Computed values

tetragonal CdZn₃O₄ (I-42m, tetragonal)
functional: SevenNet-l3i5 (machine-learned potential)
arithmetic mean of the Voigt and Reuss shear moduli: 31.31 GPa
aggregate Young's modulus Y (VRH): 86.60 GPa
C11: 146.2 GPa
C12: 114.3 GPa
C13: 113.2 GPa
C33: 138.1 GPa

tetragonal BeZnGe₂As₄ (I-42m, tetragonal)
functional: DFT-PBEsol
arithmetic mean of the Voigt and Reuss shear moduli: 45.16 GPa
aggregate Young's modulus Y (VRH): 112.1 GPa
C11: 116.5 GPa
C12: 49.00 GPa
C13: 51.41 GPa
C33: 112.4 GPa

tetragonal Li₂Mg₂BiAs (P-4m2, tetragonal)
functional: DFT-PBEsol
arithmetic mean of the Voigt and Reuss shear moduli: 28.83 GPa
aggregate Young's modulus Y (VRH): 69.93 GPa
C11: 81.09 GPa
C12: 16.49 GPa

rhombohedral BaSrMgPd (R3m, rhombohedral)
functional: MACE-MPA-0 (machine-learned potential)
arithmetic mean of the Voigt and Reuss shear moduli: 5.64 GPa
aggregate Young's modulus Y (VRH): 15.28 GPa
C11: 30.51 GPa
C12: 23.21 GPa
C13: 8.79 GPa
C33: 23.24 GPa

cubic Np₄As₃P (Im-3m, cubic)
functional: MACE-MPA-0 (machine-learned potential)
arithmetic mean of the Voigt and Reuss shear moduli: 15.73 GPa
aggregate Young's modulus Y (VRH): 44.83 GPa
maximum zone-centre vibrational frequency of the computational cell: 198.9 cm⁻¹
Poisson's ratio (Hill): 0.425
longitudinal sound velocity vl (polycrystalline): 3.171 km s⁻¹
isotropic aggregate VS: 1.146 km s⁻¹

tetragonal Nb₂Ir₂GaSb (I-42d, tetragonal)
functional: MACE-MPA-0+D3(BJ) (machine-learned potential)
arithmetic mean of the Voigt and Reuss shear moduli: 65.64 GPa
aggregate Young's modulus Y (VRH): 176.0 GPa
C11: 264.2 GPa
C12: 142.6 GPa
C13: 141.9 GPa
C33: 274.2 GPa

triclinic LiBaBiI₅Cl (P1, triclinic)
functional: SevenNet-l3i5 (machine-learned potential)
arithmetic mean of the Voigt and Reuss shear moduli: 5.14 GPa
aggregate Young's modulus Y (VRH): 13.41 GPa
maximum zone-centre vibrational frequency of the computational cell: 237.3 cm⁻¹
formation energy referenced to the P312 phases of LiBaBiCl₆ and LiBaBiI₆: 2.085 meV atom⁻¹
Poisson's ratio (Hill): 0.306
longitudinal sound velocity vl (polycrystalline): 2.040 km s⁻¹

trigonal Rb₂KRhCl₆ (P-3m1, trigonal)
functional: PET-OMat-S+D3(BJ) (machine-learned potential)
arithmetic mean of the Voigt and Reuss shear moduli: 6.57 GPa
aggregate Young's modulus Y (VRH): 16.24 GPa
C11: 23.09 GPa
C12: 6.59 GPa
C13: 2.45 GPa
C33: 22.99 GPa

orthorhombic Sn (Cmcm, orthorhombic)
functional: DFT-r2SCAN
arithmetic mean of the Voigt and Reuss shear moduli: 20.27 GPa
aggregate Young's modulus Y (VRH): 51.49 GPa
Poisson's ratio (Hill): 0.270
Vickers hardness predicted by an empirical model: 3.061 GPa
longitudinal sound velocity vl (polycrystalline): 3.527 km s⁻¹
isotropic aggregate VS: 1.980 km s⁻¹
experiment: Sn (I41/amd): longitudinal speed of sound = 3380 m/s (293 K), transverse speed of sound = 1670 m/s (298 K, rolled); Sn (bct, I41/amd): Vickers hardness = 5 kgf/mm² (annealed); Sn (tetragonal (white tin), I41/amd): Young's modulus = 53 GPa; Sn (β (tetragonal), I41/amd): shear modulus = 20.6 GPa; Sn (β (white), I41/amd): Poisson's ratio = 0.332

monoclinic Au₂CuAgGe₈P₈ (P2, monoclinic)
functional: PET-OMAD-S (machine-learned potential)
arithmetic mean of the Voigt and Reuss shear moduli: 20.84 GPa
aggregate Young's modulus Y (VRH): 57.34 GPa
maximum zone-centre vibrational frequency of the computational cell: 364.3 cm⁻¹
Poisson's ratio (Hill): 0.376
longitudinal sound velocity vl (polycrystalline): 4.091 km s⁻¹
isotropic aggregate VS: 1.825 km s⁻¹

tetragonal WO₃ (P4/nmm, tetragonal)
functional: DFT-PBEsol
arithmetic mean of the Voigt and Reuss shear moduli: 99.97 GPa
aggregate Young's modulus Y (VRH): 254.6 GPa
C11: 351.4 GPa
C12: 207.5 GPa
C13: 100.1 GPa
C33: 239.7 GPa

monoclinic SrTa₂O₆ (C2/m, monoclinic)
functional: MACE-MPA-0 (machine-learned potential)
arithmetic mean of the Voigt and Reuss shear moduli: 46.60 GPa
aggregate Young's modulus Y (VRH): 120.0 GPa
Poisson's ratio (Hill): 0.288
longitudinal sound velocity vl (polycrystalline): 4.846 km s⁻¹
isotropic aggregate VS: 2.645 km s⁻¹
Debye temperature from elastic constants: 355.2 K

hexagonal Ca₃PdGa₃Ge₂ (P-62m, hexagonal)
functional: MACE-MPA-0 (machine-learned potential)
arithmetic mean of the Voigt and Reuss shear moduli: 30.86 GPa
aggregate Young's modulus Y (VRH): 77.62 GPa
C11: 78.78 GPa
C12: 36.00 GPa
C13: 35.51 GPa
C33: 115.0 GPa

triclinic Y₂Pt₂Ga₂Sn (P1, triclinic)
functional: PET-MAD-S 1.6 (machine-learned potential)
arithmetic mean of the Voigt and Reuss shear moduli: 45.60 GPa
aggregate Young's modulus Y (VRH): 119.1 GPa
maximum zone-centre vibrational frequency of the computational cell: 212.4 cm⁻¹
formation energy referenced to the C2/m phases of Y₂Pt₂Ga₃ and Y₂Pt₂Sn₃: 6.972 meV atom⁻¹
Poisson's ratio (Hill): 0.306
longitudinal sound velocity vl (polycrystalline): 4.086 km s⁻¹

monoclinic Ca₂MnV₂O₈ (C2/m, monoclinic)
functional: PET-OMat-S (machine-learned potential)
arithmetic mean of the Voigt and Reuss shear moduli: 49.80 GPa
aggregate Young's modulus Y (VRH): 131.5 GPa
maximum zone-centre vibrational frequency of the computational cell: 632.0 cm⁻¹
formation energy referenced to the C2/m phases of Ca₂V₃O₈ and Ca₂Mn₃O₈: -10.20 meV atom⁻¹
Poisson's ratio (Hill): 0.320
longitudinal sound velocity vl (polycrystalline): 7.045 km s⁻¹

tetragonal Hf₃Ru₂Ir (P4/mmm, tetragonal)
functional: PET-OMat-S (machine-learned potential)
arithmetic mean of the Voigt and Reuss shear moduli: 75.90 GPa
aggregate Young's modulus Y (VRH): 201.6 GPa
C11: 287.9 GPa
C12: 157.2 GPa
C13: 137.3 GPa
C33: 318.0 GPa

AgCu7 (P4/mmm)
functional: EAM (force field)
arithmetic mean of the Voigt and Reuss shear moduli: 47.80 GPa
aggregate Young's modulus Y (VRH): 128.9 GPa
C11: 232.8 GPa
C12: 80.74 GPa
C13: 124.8 GPa
C33: 156.4 GPa

orthorhombic Co₄Ni₃Pt₃ (Cmmm, orthorhombic)
functional: EAM (force field)
arithmetic mean of the Voigt and Reuss shear moduli: 57.25 GPa
aggregate Young's modulus Y (VRH): 156.8 GPa
maximum zone-centre vibrational frequency of the computational cell: 276.0 cm⁻¹
formation energy referenced to the I4/mmm phases of Co₂Pt₃ and Co₂Ni₃: -66.78 meV atom⁻¹
Poisson's ratio (Hill): 0.369
longitudinal sound velocity vl (polycrystalline): 4.454 km s⁻¹

quaternary Heusler CrFeCoGe (F-43m, cubic)
functional: SevenNet-0 (machine-learned potential)
arithmetic mean of the Voigt and Reuss shear moduli: 10.64 GPa
aggregate Young's modulus Y (VRH): 31.38 GPa
C11: 225.1 GPa
C12: 193.3 GPa
C44: 8.10 GPa
Poisson's ratio (Hill): 0.474

orthorhombic Nb₄W₂SiGe₃ (Amm2, orthorhombic)
functional: MACE-MPA-0 (machine-learned potential)
arithmetic mean of the Voigt and Reuss shear moduli: 94.53 GPa
aggregate Young's modulus Y (VRH): 245.9 GPa
maximum zone-centre vibrational frequency of the computational cell: 378.2 cm⁻¹
formation energy referenced to the P4/mbm phases of Nb₂WSi₂ and Nb₂WGe₂: 4.191 meV atom⁻¹
Poisson's ratio (Hill): 0.300
longitudinal sound velocity vl (polycrystalline): 5.653 km s⁻¹

trigonal TiSn₄S₇Se₃ (P3m1, trigonal)
functional: MACE-MPA-0+D3(BJ) (machine-learned potential)
arithmetic mean of the Voigt and Reuss shear moduli: 22.70 GPa
aggregate Young's modulus Y (VRH): 56.67 GPa
C11: 125.5 GPa
C12: 42.69 GPa
C13: 9.96 GPa
C33: 36.12 GPa

tetragonal PdNiCu (I4mm, tetragonal)
functional: MACE-MPA-0 (machine-learned potential)
arithmetic mean of the Voigt and Reuss shear moduli: 62.83 GPa
aggregate Young's modulus Y (VRH): 166.0 GPa
C11: 251.6 GPa
C12: 74.72 GPa
C13: 137.0 GPa
C33: 190.0 GPa

cubic Co₁₁Pb₅ (Pm-3m, cubic)
functional: SevenNet-0 (machine-learned potential)
arithmetic mean of the Voigt and Reuss shear moduli: 10.54 GPa
aggregate Young's modulus Y (VRH): 30.82 GPa
C11: 136.2 GPa
C12: 134.2 GPa
C44: 30.43 GPa
maximum zone-centre vibrational frequency of the computational cell: 186.5 cm⁻¹

monoclinic TlInF₃ (C2/m, monoclinic)
functional: PET-MAD-S 1.6 (machine-learned potential)
arithmetic mean of the Voigt and Reuss shear moduli: 11.54 GPa
aggregate Young's modulus Y (VRH): 30.60 GPa
Poisson's ratio (Hill): 0.326
longitudinal sound velocity vl (polycrystalline): 2.570 km s⁻¹
isotropic aggregate VS: 1.305 km s⁻¹
Debye temperature from elastic constants: 164.8 K